DFT results

Within GGA-PBEsol, NiIr₃Co₄ in #21 (remark: doubtful: it relaxed to a cell whose proportions differ from the given one's by over 8%) is found to have a K0 of 278 GPa.
TiIrP in #216 was studied in GGA-PBEsol, where its K0 equals 203 GPa.
Within MACE-MPA-0 (machine-learned potential), BaSr2Cu6Ga3 in C2/m is found to have a K0 of 46 GPa.
Within GGA-PBEsol, Ag₂In₂SeSTe₂ in #1 is found to have a K0 of 50 GPa.
Within DFT-LDA, ScZr₃C in #221 is found to have a K0 of 131 GPa.
RhPdZn₂ in #123 was studied in GGA-PBEsol, where its K0 equals 186 GPa.
Within GGA-PBEsol, antiperovskite La3AlN in Pm-3m is found to have a K0 of 72 GPa.
MgZnCd₂STe₃ in #6 was studied in PET-MAD-S 1.6+D3(BJ) (machine-learned potential), where its K0 equals 45 GPa.
Within GGA-PBEsol, Hg₅SSe₄ in #119 is found to have a K0 of 53 GPa.
Hf₂Zr₂CN₃ in #156 was studied in SevenNet-l3i5 (machine-learned potential), where its K0 equals 248 GPa.
Hf₃ZrMo₂N₆ in #187 was studied in GGA-PBEsol, where its K0 equals 296 GPa.
CaAuMgSi₂ in #119 was studied in rev-vdW-DF2, where its K0 equals 76 GPa.
Within HSE06 hybrid DFT, TaW₇ in #123 is found to have a K0 of 315 GPa.
K₂YTlI₆ in #146 was studied in GGA-PBEsol, where its K0 equals 13 GPa.
Within GGA-PBEsol, Hg6SSe2Te3 in P3m1 is found to have a K0 of 46 GPa.
Within HSE06 hybrid DFT, Nb₂BAs in #194 is found to have a K0 of 210 GPa.